Calculations on the (100) surface of tetragonal YOCl [P4/nmm] (7.7 Å film) with DFT-PBEsol yield an electron affinity of 2.0 eV. Calculations on a sheet of NiO2 with DFT-r2SCAN yield an electron affinity of 6.9 eV. With DFT-r2SCAN, we obtain for the (100) surface of Ba2TiSe4 [I4/mmm] (7.4 Å film) (remark: doubtful: the cell's symmetry or starting geometry may have kept it from a lower structure) an electron affinity of 4.2 eV. Calculations on the (001) surface of GeTe2 [C2/c] (11.5 Å film) with HSE12s (remark: doubtful: this k-mesh is coarse for a metal) yield an electron affinity of 4.7 eV.